When Fe2Co3Pd (P4mm) (in the Fe2Co3Ni lattice) is calculated with GGA-PBEsol, the density of states within about 0.2 eV of the Fermi energy is 1.149 states/eV per atom, the spin polarisation in the vicinity of the Fermi level is -31.97 % and the max. atomic spin moment ms is 2.422 Bohr magnetons.

When Ga5PAs4 (I-4) is calculated with LDA (remark: without LO-TO splitting), the highest Γ-point phonon frequency is 359 1/cm.

When hR24-WB3 (R-3m) is calculated with HSE06, the atomic volume is 9.1 Å^3/atom.

When ZnMnO3 (R-3) is calculated with LDA, the total magnetic moment per atom is 0.60 μ_B/atom.

We ran DD-r2SCANH on Y2AlInO6 (Cm) and found that its theoretical energy gap is 5.54 eV.

We ran PET-OMat-S (machine-learned potential) on C54 titanium disilicide ([001] axis strained uniaxially by +2.4%) and found that its energy difference ΔE with respect to the unstrained lattice is 8.303 meV atom⁻¹ and its uniaxial normal stress (compression negative) is 7.439 GPa.

We ran GGA-PBEsol on Sr4CdHgAs4 (Cm) (+1% biaxial strain in the (001) plane, other dimensions held) and found that its lowest ω_opt(Γ) (< 0 if imaginary) is 48.84 1/cm.

When In7P2As5 (R3m) is calculated with PET-OMAD-S (machine-learned potential), the bulk modulus is 55 GPa.

When In3Al2Ga2SbAs6 (Cm) is calculated with HSEsol, the directionally averaged hole effective mass (harmonic mean) is 0.171 mₑ and the In3Ga4SbAs6–In3Al4SbAs6 mixing energy (Cm endmembers as reference) is -1.551 meV atom⁻¹.

We ran GW (G0W0@r2SCAN) on Al2NP (P-4m2) and found that its theoretical lowest direct band-gap energy E_dir is 2.958 eV.

We ran r²SCAN on CuPt-type InAlP2 (under biaxial strain of -3% in the (0001) plane, other dimensions fixed) and found that its lowest ω_opt(Γ) (< 0 if imaginary) is 75.35 1/cm.

When Lu2ScBiO6 (R3) is calculated with GGA-PBEsol, the elastic tensor component C33 is 176.0 GPa, the elastic tensor component C44 is 64.39 GPa, the Poisson's ratio (Voigt–Reuss–Hill average) is 0.324, the longitudinal wave speed cL in a polycrystal is 5.209 km/s, the shear sound speed (polycrystalline) is 2.659 km/s and the ΘD (elastic) is 371.5 K.

When MnFeZn4 (P4/mmm) (+0.8% uniaxial strain along [100]) is calculated with HISS, the density of states within about 0.2 eV of the Fermi energy is 0.213 states/eV per atom, the spin polarisation in the vicinity of the Fermi level is -12.49 %, the max. atomic spin moment ms is 4.345 Bohr magnetons, the energy difference ΔE with respect to the unstrained lattice is 0.553 meV atom⁻¹ and the uniaxial normal stress (compression negative) is 1.292 GPa.

We ran WC on Ba2CaAl (P4/mmm) (in the Sr2CaAl lattice) (remark: doubtful) and found that its mean magnitude of the group velocity on the Fermi surface is 2.881 10⁵ m/s.

We ran r²SCAN on SrZn3Ga (I4mm) and found that its atomic volume is 20.1 Å^3/atom.

We ran r²SCAN on lead disulfide (PbS2) (Pnnm) and found that its atomic volume is 28.1 Å^3/atom.

Experiment gives unstrained InP (F-43m) a band gap of 1.35 eV (300 K). We ran OFR2 on indium monophosphide (InP) ([110] axis strained uniaxially by +1.6%) and found that its theoretical lowest direct band-gap energy E_dir is 0.658 eV.

We ran PET-OMAD-S (machine-learned potential) on magnesium silver antimonide (MgAgSb) (P63mc) and found that its enthalpy of formation is -0.21 eV per atom.

We ran PBEsol+DMFT on TiSn2 (I4/mcm) and found that its largest screened d-shell local moment in the paramagnetic phase is 0.238 Bohr magnetons, its largest unscreened (instantaneous) d-shell local moment is 1.674 Bohr magnetons and its quasi-particle mass in units of the bare band mass is 1.190.

When GaAl3BAs5 (R3m) is calculated with HSE06, the theoretical energy gap is 0.84 eV.

When Pb4GeSn3 (Amm2) is calculated with r²SCAN, the a-axis lattice constant is 4.702 Å, the b-axis length is 9.325 Å, the c lattice constant is 13.46 Å, the volumetric mass density is 7.076 g/cm^3, the average nearest-neighbor distance ⟨dNN⟩ is 2.822 Å and the d_min(Pb–first shell) is 2.820 Å.

We ran SOGGA on Li2BaMg2Ga2 (R-3m) and found that its atomic volume is 23.4 Å^3/atom.

When CoNi3Al8 (Pm-3m) is calculated with PET-OMat-S (machine-learned potential), the shear sound speed (polycrystalline) is 3.105 km/s and the ΘD (elastic) is 418.9 K.

Measurements on CdGeAs2 (I-42d) find a Debye temperature of 253 K (single crystal). When cadmium germanium diarsenide (CdGeAs2) (P-4m2) is calculated with GGA-PBEsol, the ΘD (elastic) is 227.7 K.

We ran PBEsol+DMFT on RbCrSe2 (R3m) and found that its largest screened d-shell local moment in the paramagnetic phase is 3.273 Bohr magnetons and its largest unscreened (instantaneous) d-shell local moment is 3.463 Bohr magnetons.

We ran GGA-PBEsol on LiTiPdIn (F-43m) and found that its bulk modulus is 117 GPa.

We ran r²SCAN on InAl3P2SbAs (Amm2) (3 GPa) and found that its a-axis lattice constant is 4.029 Å, its b-axis length is 8.145 Å, its c lattice constant is 11.44 Å, its volumetric mass density is 4.021 g/cm^3, its average nearest-neighbor distance ⟨dNN⟩ is 2.437 Å and its d_min(In–first shell) is 2.504 Å.

We ran AM05 on K3MgCoBiO6 (C2) (remark: doubtful: it includes the strain energy of another functional's geometry) and found that its K3Mg2BiO6–K3Co2BiO6 mixing energy (C2/m endmembers as reference) is 4.448 meV atom⁻¹.

When Bi2CrAlO6 (R3) is calculated with TM, the electron effective mass is 0.44 mₑ.

We ran SevenNet-l3i5 (machine-learned potential) on MgZn7S8 (P3m1) and found that its bulk modulus is 66 GPa.

We ran GGA-PBEsol on Ti4WNi3 (P4/mmm) and found that its enthalpy of formation is -0.28 eV per atom.

When BeZnS2 (P-4m2) (-1.5% uniaxial strain along [001]) is calculated with optB88-vdW, the atomic volume is 17.0 Å^3/atom.